Computed values

Ti on Si's site near the interface of nitrided SiO2 on the polar faces of 4H-SiC, 3.1 Å into 4H-SiC from interface 1, Si face (0001) of 4H-SiC against nitrided SiO2 by HSE06 (remark: one site in one model) => transition level above valence band of 4H-SiC (0/-1) 2.72 eV
F⁻ attack on a Zr(OH)3-OZr(OH)3 cluster representing ZrO2 with Zr–O bond rupture in aqueous medium, pathway with the entering group first bound to the metal, at 1 M etchant with 4 more explicit waters by ωB97M-V/SMD//B3LYP-D4 (remark: this method missed its lab check; the metal has fewer neighbors than in many solids, so may react far more easily than its film; the metal may hold too few waters; ωB97M-V's barriers on metals are below measured ones; forms with a further bridge, which can be much lower, were left out) => gas-phase electronic part of the Gibbs energy barrier at 25 °C 79.9 kJ/mol, continuum solvation part of the Gibbs energy barrier at 25 °C -32.0 kJ/mol, zero-point part of the Gibbs energy barrier at 25 °C 0.0 kJ/mol, thermal enthalpy part of the Gibbs energy barrier at 25 °C -3.0 kJ/mol, entropic (-TΔS) part of the Gibbs energy barrier at 25 °C 7.3 kJ/mol
Si(110):H (1 H per top Si) + 2.4 HF/nm², recoil ejection of SiF3 from the surface, SiF3 with 1 Si-Si bond to the surface given a translational kick straight out along the normal, its Si starting 0.95 Å under the highest atom, in a 1.25 nm² cell at 0 K by r2SCAN molecular dynamics (remark: this method missed its lab check on differences between elements' cohesive energies; the threshold for a recoil of one of its atoms alone could be quite different) => threshold recoil energy 5.17 eV, ratio of the threshold recoil energy to the frozen-atom removal energy 1.67
zinc blende Si0.5Ge0.5, P(Ge)–Ga(Si), ordered alloy, q = 0, C3v by r2SCAN => mean distance from P to 3 Si neighbours (for the defect's P, 64-site cell, one k-point) 2.335 Å, net spin moment 0 μB
Cp(ads) → cyclo[CCHCHCHCH](ads) + H(ads) on the Rh(100) surface by rev-vdW-DF2 (remark: not checked against measurements) => reaction energy (each species adsorbed separately) 0.83 eV
single Pt adatom on Pt(111) at an S coverage of 0.25 ML by transition-state theory on RPBE with r2SCAN+rVV10's prefactor (remark: not checked against measurements; the added element's arrangement is assumed) => rate per path of hopping in the easiest direction (25 °C) 1.7e+06 s⁻¹, rate per path of hopping in the easiest direction (100 °C) 2.8e+07 s⁻¹, rate per path of hopping in the easiest direction (250 °C) 6.9e+08 s⁻¹, rate per path of hopping in the easiest direction (400 °C) 4e+09 s⁻¹
amorphous SiO2 slab bearing 4.1 OH per square nanometer of surface, band of the symmetric C-H stretch of CH2 bonded to C and N (one mode per cell) at the reacting site after the step (O)2Hf(NEtMe)2* + H2O → (O)2Hf(NEtMe)(OH)* + HNEtMe (earlier: Hf(NEtMe)4 binds at O-H and loses NEtMe as HNEtMe, then the grafted group loses NEtMe as HNEtMe to another O-H), 1.5 nm² supercell by r2SCAN+rVV10 (remark: one small patch, and a learned potential made the glass; the product may have lower forms) => mean length of the stretching bonds 1.099 Å, Cartesian force constant between the bond's two atoms (along the bond) 28.1 eV/Å²
Ge (germanium), P(Ge)–P(Ge), spin state with total moment 1 μB for defect charge +1 and 0 μB for defect charge 0 by HISS (remark: the pair isn't bound at some charges; from an extrapolated curve; such barriers missed their lab check, and real ones can be far lower) => classical capture barrier from the configuration-coordinate curves (electron capture at charge +1) 0.14 eV